DFT results

compound, case, theory, remark, initial-state In 1s binding-energy shift (relative to its element's mean in the defect-free film) [eV], initial-state In 1s binding-energy shift (relative to the same atom without the defect) [eV]
a-InGaZnO4, "In atom (bonded to 5 O; 3.26 Å from the defect) at an O vacancy holding two H (charge 0; as two H on metals; the missing O was bonded to 1 In, 1 Ga and 1 Zn; nearest metals Ga at 1.8 Å, Zn at 2.2 Å, In at 2.3 Å, Zn at 2.8 Å and Ga at 3.6 Å)", r2SCAN meta-GGA, not checked against measurements; a learned potential made the glass; includes a lasting rearrangement of the glass; with the core hole its sign may differ, -0.18, -0.58